Simulation summary

the CrICl (021) surface (space group Pmmn) was studied in r²SCAN+rVV10, where its surface formation energy equals 0.16 J m-2.

Within r2SCAN, the (0001) surface of FeGa (space group P6/mmm) is found to have a surface formation energy of 1.79 J m-2.

The (10-12) surface of HfTaN2 (space group P63/mmc) was studied in r2SCAN, where its surface formation energy equals 1.58 J m-2.

Within r2SCAN, the (11-1) surface of Cu15Sc7Ir8O30 (space group C2/m) (remark: may be polar) is found to have a surface formation energy of 1.38 J m-2.

Within r2SCAN, the CsSr3Zn3Si20 (100) surface (space group P42/mmc) is found to have a surface formation energy of 0.92 J m-2.

Within r²SCAN+rVV10, the InSn2Se2Br (201) surface (space group P21/m) is found to have a surface formation energy of 0.31 J m-2.

Within r2SCAN, the Ni5Si4 (210) surface (space group P21/m) (no spin) is found to have a surface formation energy of 1.80 J m-2.

Within r2SCAN, the L12 HfAl3 (221) surface is found to have a surface formation energy of 1.41 J m-2.

Within r²SCAN+rVV10, the (10-1) surface of SnSe2 (space group P2/m) is found to have a surface formation energy of 0.18 J m-2.

the N-phase NaNbO3 (11-20) surface was studied in PBEsol, where its surface formation energy equals 1.05 J m-2.

the NiScGa15Sn7O40 (101) surface (space group Pm) (no spin) was studied in r2SCAN, where its surface formation energy equals 1.12 J m-2.

the CsY3Ge5 (010) surface (space group Cmcm) was studied in PBEsol, where its surface formation energy equals 0.26 J m-2.

The (010) surface of NaMnFeO4 (space group Pmmn) was studied in r2SCAN, where its surface formation energy equals 0.56 J m-2.

the CaY2O2 (103) surface (space group I4/mmm) was studied in r²SCAN+rVV10, where its surface formation energy equals 0.78 J m-2.

the Ti4N5 (3-10) surface (space group P-1) was studied in r2SCAN, where its surface formation energy equals 1.27 J m-2.

Within r2SCAN, the KMn3Sb4 (0001) surface (space group P-3m1) is found to have a surface formation energy of 0.47 J m-2.